First-principles data

Within r²SCAN+rVV10, the point defect Fe_Rh (next to 3 Pt, 6 Rh and 3 Ru) in Ru7Rh2Pt5 in P3m1 (with 25% iron) is found to have a density of states within about 0.4 eV of the Fermi energy of 1.093 states/eV per atom, a spin polarization near the Fermi level of -0.95 % and a largest local magnetic moment (spin contribution) of 3.043 μ_B.
Within r²SCAN, the point defect Pb_Ge in CaPtGeSi2 in I4mm (substituted fraction x = 1/9) is found to have a substitutional energy of 1.17 eV.
The neutral point defect V_Ta (next to 3 Ag, 9 Co and 4 Ta) in Ta4Co7Ag in R-3m (36-atom simulation cell, with respect to the elemental phases) was studied in BEEF-vdW (remark: doubtful: it includes the strain energy of another functional's geometry), where its E_f equals 1.97 eV.
Within OFR2, the neutral point defect Pd_Ge in PdGeTe in P2_13 (24-atom simulation cell, with respect to the elemental phases) (remark: doubtful: it includes the strain energy of another functional's geometry) is found to have an E_f of 1.06 eV.
Be6CdHgS8 in F-43m was studied in MVS, where its effective mass of electrons equals 0.27 m_0.
Within PBEsol, the point defect Al_Mg in MgPbSe2 in R3m (substituted fraction x = 1/7) is found to have a theoretical electronic gap between occupied and empty levels of 0.000 eV.
Within HSE06, the neutral point defect V_Sn in Ca2Pd4InSn in P-3m1 (32-atom simulation cell) is found to have a density of states within about 0.4 eV of the Fermi energy of 0.371 states/eV per atom.
V2CrRh5 in Amm2 was studied in PBEsol (remark: not the ground state), where its density of states within about 0.4 eV of the Fermi energy equals 0.944 states/eV per atom, its spin polarization near the Fermi level equals -4.23 %, its G_Hill equals 132.4 GPa, its Young's modulus (Voigt–Reuss–Hill average) equals 339.0 GPa, its highest zone-center phonon frequency of the computed cell equals 273.1 cm-1 and its mixing energy relative to Cr3Rh5 and V3Rh5 in the Amm2 structure equals -17.15 meV per atom.